Simulation summary

According to rev-vdW-DF2//r2SCAN+rVV10, the etch step (*O)3SiF + HF(g) → (*O)2SiF2 + *OH (HF breaking the Si-O back bond) on amorphous SiO2 with 4.1 OH per nm² (at a site where one Si atom starts bonded to F at 1.59, O at 1.60, O at 1.63, O at 1.63 Å, 1.45 nm² cell) (remark: not checked against measurements; one patch of a glass that a learned potential made; one site of one small amorphous model; the reference surface relaxed to a lower form; the surface is metastable, as it has a lower form) has an adsorption energy before reaction (negative if bound) of -0.56 eV, a ΔE_rxn (separated reactants → product) of -1.02 eV and a reaction energy relative to the separated reactants, at the most favorable site found of -1.53 eV.
According to r2SCAN+rVV10, the etch step (*Si)SiF3 + H2O(g) → *SiH + SiF3(OH)(g) (H2O breaking the last Si-Si back bond; once the site has reacted with 2 HF) on Si(110), with one H on each top Si atom (1.25 nm² cell) (remark: not checked against measurements) has a reactant adsorption energy (negative if bound) of -0.16 eV.
At the HSE06-D3(BJ)//r2SCAN+rVV10 level, the reaction BH3(g) + H* → BH2* + H2(g) (exchange with a surface group; the two bonds swap partners) at a surface Si atom on H-covered Si0.5Ge0.5(001)-(2×1) under −2.0% epitaxial strain, commensurate with Si (surface cell area 2.36 nm²) (remark: not checked against measurements; one random arrangement of the alloy) shows an adsorption energy before reaction (negative if bound) of -0.89 eV.
At the ωB97M-V//r2SCAN+rVV10 level, the reaction N-H* + ZrCp(NMe2)3 → N-Zr(C5H5)(NMe2)2* + HNMe2 (first ligand exchange) on β-Si3N4(0001) bearing 6.0 NH2 groups and 6.0 NH groups per nm² (surface cell area 1.50 nm²) (remark: not checked against measurements) shows an adsorption energy before reaction (negative if bound) of -0.96 eV, an E(separated products) − E(separated reactants) of -0.54 eV, a ΔE_rxn from the separated reactants to the separated products, at the most favourable site found of -0.66 eV and an E_rxn with the gaseous product still adsorbed, relative to the separated reactants of -0.28 eV.